Simulation summary

We ran r2SCAN on the (110) surface of Zr2TiN3 (I4/mmm) (6.8 Å film) and found that its density of states N(E) averaged over approximately EF ± 0.2 eV is 0.381 states/eV per atom.
When a B2 HfRu(110) slab (Pm-3m) (11.3-Å-thick slab) is calculated with vdW-DF-cx, the density of states N(E) averaged over approximately EF ± 0.2 eV is 0.597 states/eV per atom.
We ran rev-vdW-DF2 on a two-dimensional (2D) nanosheet of Fe2PCl (P4mm) (N = 3 layers) (remark: doubtful) and found that its density of states N(E) averaged over approximately EF ± 0.2 eV is 0.726 states/eV per atom.
We ran LDA on an YCuCoP2(100) slab (I-4m2) (3.9-Å-thick slab) (remark: doubtful) and found that its density of states N(E) averaged over approximately EF ± 0.2 eV is 0.412 states/eV per atom.